## N diffusion along the coincidence interface of Rh(111) with N-terminated TiN(111), matched at 16:13 surface cells, rotated by 13.9°, TiN strained by -0.4% and -0.4%
RPBE results
remark: the same calculation in r2SCAN missed its lab check; an idealized interface
Em of interstitial N along [-101]: 1.08 eV
Em of interstitial N along [1-21]: 1.08 eV